| crystal | system | theory | result |
|---|---|---|---|
| Ir(CH2CHCH2) on the Si-terminated IrSi(011) surface (axes b < a < c) | - | rev-vdW-DF2 | shortest Ir–Si bond length between adsorbate and surface 2.28 Å; minimum Ir-Ir bond length between adsorbate and surface 2.75 Å; longest iridium-carbon bond length in the adsorbate 2.19 Å; d(C–H) in the adsorbate 1.09 Å; d_C–C of the adsorbed species 1.43 Å |
| Ir(acac)(CO)2 adsorbed on Ir(111) precovered with 7.4 Si per nm² | 1.61 nm² cell, acac: acetylacetonate | rev-vdW-DF2 | shortest Ir–Si bond length between adsorbate and surface 2.41 Å; shortest C–Si bond length between adsorbate and surface 1.95 Å; longest C–C bond in the adsorbed species 1.55 Å; longest iridium-oxygen bond length in the adsorbate 2.30 Å; longest carbon-oxygen bond length in the adsorbate 1.38 Å; longest iridium-carbon bond length in the adsorbate 1.96 Å |